r2SCAN meta-GGA predicts that lithium calcium phosphate (No. 159) has a calculated band gap of 5.80 eV. DFT (PBE) gives YGeTe (P4/nmm) a net magnetic moment of 0.00 μB per atom. r2SCAN+rVV10 predicts that La2CuSnO6 (P21/c) has a net magnetic moment of 0.00 μB per atom. r2SCAN meta-GGA gives Hf2TaNi4 (No. 139) a largest atomic moment of 0.17 μB, a magnetisation of 0.00 T, a size of the spin polarisation at Fermi level of 0.0 % and a lead of parallel spins over the best other order of -1.5 meV per magnetic atom. r2SCAN meta-GGA gives GdMn2GeSi (No. 107) a volume of 17.7 Å³ per atom. PBEsol+DMFT at 600 K with a fixed double counting predicts that ZrMn4As2 (No. 136) (double counting: fixed, kelvin: 600) has a magnetic ions' share of the states at the poorer edge of the gap by DMFT, taken as 0 if there is no gap or a wide band sets it of 0.0 %. DFT (PBE) gives iron carbodiimide (No. 166) a largest atomic moment of 3.20 μB, a magnetisation of 0.00 T, a size of the spin polarisation at Fermi level of 0.0 % and a lead of parallel spins over the best other order of -150 meV per magnetic atom. r2SCAN meta-GGA gives Na3Bi2(PO4)3 (P63/m) an electronic permittivity by r2SCAN of 3.11. DFT (PBE) predicts that Sc3Pt5 (No. 123) has a volume of 16.9 Å³ per atom. RPBE gives Ta7Ni7B2P5 (No. 38) (compare: mixture) a volume in RPBE of 12.71 Å³ per atom and a formation energy in RPBE of -0.670 eV per atom. a test of r2SCAN+U+rVV10's magnetic order (no splitting calculated) gives TiCl2F (No. 131) a mean altermagnetic splitting in HSE06 of 0.000 eV. r2SCAN+rVV10 gives PdPtBr4 (No. 148) a density of 5.70 g/cm³, an energy above competing phases of 72 meV/atom and a cohesive energy of 3.02 eV/atom.